Computed values

CoMn3B2 [Fmm2] | MACE-MPA-0 (machine-learned potential) | formation enthalpy -0.40 eV atom⁻¹
Zr2ZnGe [P4/mmm] | optB88-vdW (remark: doubtful: it includes the strain energy of another functional's geometry) | formation enthalpy -0.35 eV atom⁻¹
TiNb2AlC3 [R3m] | MACE-MPA-0 (machine-learned potential) | formation enthalpy -0.30 eV atom⁻¹
HgSnSeTe [P3m1] | HSE06 hybrid DFT (remark: doubtful: it includes the strain energy of another functional's geometry) | formation enthalpy -0.16 eV atom⁻¹
Ru2Co [P-62m] | GGA-PBEsol | formation enthalpy 0.09 eV atom⁻¹
AgHg2InTe4 [I-42m] | PET-OMAD-S (machine-learned potential) | formation enthalpy -0.17 eV atom⁻¹
SrMgSeTe [R3m] | r2SCAN meta-GGA | formation enthalpy -1.64 eV atom⁻¹
CsRbS2 [Imm2] | r2SCAN meta-GGA | formation enthalpy -1.11 eV atom⁻¹
RaBaSe2 [R-3m] | r2SCAN meta-GGA | formation enthalpy -2.32 eV atom⁻¹
ScIn2YN4 [R3m] | GGA-PBEsol | formation enthalpy -0.91 eV atom⁻¹
Nb4CuGa [I422] | AM05 (remark: doubtful: it includes the strain energy of another functional's geometry) | formation enthalpy -0.12 eV atom⁻¹
Pb2SiS4 (lead thiosilicate) [P21/m] | SevenNet-l3i5 (machine-learned potential) | formation enthalpy -0.63 eV atom⁻¹